Simulation summary

Task: estimate the PBEsol on HSE06 geometries result for the vacancy–H complex (Vac(B)–H(i)) in c-BN (charge -1, spin 1/2, about Cs symmetry, nucleus: N with 3 B at 1.48 to 1.50 Å, 2.77 Å from the atom with the most spin, mean of 2 alike).
Answer: isotropic part of the nitrogen-14 hyperfine tensor 9.02 MHz, dipolar hyperfine coupling T of ¹⁴N (A∥ = A_iso + 2T) 6.06 MHz, ¹⁴N quadrupole coupling constant e²qQ/h -1.94 MHz and N↑ − N↓ in the atom's Voronoi cell 0.112 electrons

Task: estimate the r²SCAN on HSE06 geometries result for As on N's site next to Zn on Ga's site in wurtzite GaN (P63mc) (charge 0, spin 1/2, about Cs symmetry, nucleus: N with 3 Ga at 1.92 to 1.93 Å and 1 Zn at 1.96 Å, 3.25 Å from the atom with the most spin, mean of 2 alike) (remark: in a test radical the isotropic part was over 25% off the all-electron value).
Answer: isotropic part of the nitrogen-14 hyperfine tensor 8.99 MHz and dipolar hyperfine coupling T of ¹⁴N (A∥ = A_iso + 2T) 4.04 MHz

Task: estimate the DD-PBE0 on HSE06 geometries result for the Li–Li complex (LiAl–LiAl) in aluminum nitride (AlN) (charge -1, spin 1/2, about C1 symmetry, nucleus: N with 1 N at 1.40 Å, 1 Li at 1.95 Å and 2 Al at 1.95 Å, with the most spin) (remark: the ground state is unsure).
Answer: isotropic part of the nitrogen-14 hyperfine tensor 18.9 MHz, dipolar hyperfine coupling T of ¹⁴N (A∥ = A_iso + 2T) 23.4 MHz, ¹⁴N quadrupole coupling constant e²qQ/h -4.37 MHz and N↑ − N↓ in the atom's Voronoi cell 0.438 electrons